First-principles data

HSE06-D3//r2SCAN+rVV10 predicts that tricarbonyl(2,3-dimethylbutadiene)ruthenium adsorbed on Si(100)-(2×1), with one H on each dimer atom (molecular adsorbate, areal density 0.85 nm⁻²) (remark: not checked against measurements) has an adsorption energy (negative if bound) of -0.68 eV. scalar-relativistic PBE0 predicts that an isolated neutral K–Kr atom pair (zero of energy at infinitely separated atoms, lowest electronic state obtained) (remark: not checked against measurements) has an interaction energy (3.25 Å apart) of 0.112 eV and an interaction energy (3.5 Å apart) of 0.062 eV.